Calculated properties

BiSb5S2Te7 [P1], point defect Ge_Sb (site 2 of 5), 1 in 10 by r2SCAN+D3(BJ) → substitutional energy 0.35 eV
TiW [R3], point defect Nb_Ti (12-fold site), 1 in 16 by DFT (PBEsol) → substitutional energy 0.37 eV
TaTe4 [C2/c], point defect Sc_Ta, 1 in 6 by rev-vdW-DF2 (remark: doubtful: it includes the strain energy of another functional's geometry) → substitutional energy -2.31 eV
Sc6Al2CN [I4/mmm], Co substituting for Al, 1 in 6 by DFT (PBEsol) → substitutional energy 2.62 eV
LiCl2 [P-1], point defect Na_Li, 1 in 8 by SOGGA (remark: doubtful: it includes the strain energy of another functional's geometry) → substitutional energy 0.21 eV
AgNCO [P21/m], point defect Se_C, 1 in 8 by HSE06 hybrid DFT (remark: doubtful: it includes the strain energy of another functional's geometry) → substitutional energy 3.07 eV
LuH2O2Cl [Pnma], point defect Br_Cl, 1 in 8 by DFT (PBEsol) → substitutional energy 0.51 eV
LaY2In9 [P4/mmm], point defect Sc_Y, 1 in 4 by optB88-vdW (remark: doubtful: it includes the strain energy of another functional's geometry) → substitutional energy 0.59 eV
Ag3Al5 [P4mm], point defect Ge_Al (site 5 of 5), 1 in 20 by r2SCAN meta-GGA → substitutional energy 0.73 eV
Y2AuZn3Ga4 [C222], Cd substituting for Ga (site 1 of 3), 1 in 12 by SOGGA11 (remark: doubtful: it includes the strain energy of another functional's geometry) → substitutional energy 0.39 eV
La2Ni2GeAs [P-6m2], point defect In_Ge, 1 in 4 by AM05 (remark: doubtful: it includes the strain energy of another functional's geometry) → substitutional energy 1.61 eV
B2 PdIn, vanadium atom occupying an In lattice site, 1 in 16 by DFT (PBEsol) (remark: doubtful) → substitutional energy 1.26 eV
Zn3SSe2 [Cm], point defect Te_Se (site 1 of 4), 1 in 12 by DFT (PBEsol) → substitutional energy 0.80 eV
Hf4N5 [I4/m], point defect P_N (4-fold site), 1 in 20 by BEEF-vdW (remark: doubtful: it includes the strain energy of another functional's geometry) → substitutional energy 2.25 eV
RbSr2BiO5 [Immm], point defect S_O (6-fold site), 1 in 20 by HSE06 hybrid DFT (remark: doubtful: it includes the strain energy of another functional's geometry) → substitutional energy 3.66 eV
CoAu2Cu3Sn6 [P3m1], point defect Zn_Cu (next to 1 Co, 1 Cu and 6 Sn), 1 in 9 by r2SCAN meta-GGA → substitutional energy -0.03 eV
BaIrGa2 [P63/mmc], Pb substituting for Ga, 1 in 16 by vdW-DF3-opt2 → substitutional energy 0.68 eV
Pb3Ga3Ge2SbO14 [P321], Cu substituting for Pb, 1 in 6 by r2SCAN+rVV10 → substitutional energy 2.72 eV
Sr4TiCoO8 [Cmmm], point defect N_O (next to 1 Co), 1 in 16 by DFT (PBEsol) → substitutional energy 4.05 eV
NbAu2 [P6/mmm], point defect In_Au, 1 in 18 by PET-OMAD-S (machine-learned potential) → substitutional energy 0.35 eV
Ta2W2S7Te [P3m1], point defect Bi_S (site 5 of 7), 1 in 21 by PET-OMat-S (machine-learned potential) (remark: doubtful: it includes the strain energy of another functional's geometry) → substitutional energy 2.36 eV
Hf2ZrS4Se2, point defect Nb_Zr in a sheet, 1 in 4 by HSE06 hybrid DFT (remark: doubtful: it includes the strain energy of another functional's geometry) → substitutional energy 2.32 eV
LuAuAl [P31m], Hf substituting for Lu, 1 in 9 by BEEF-vdW (remark: doubtful: it includes the strain energy of another functional's geometry) → substitutional energy 0.75 eV
Co3Ni3Si4 [Pmm2], point defect Au_Ni (next to 2 Co, 3 Ni and 6 Si), 1 in 12 by DFT-LDA (remark: doubtful: it includes the strain energy of another functional's geometry) → substitutional energy 1.03 eV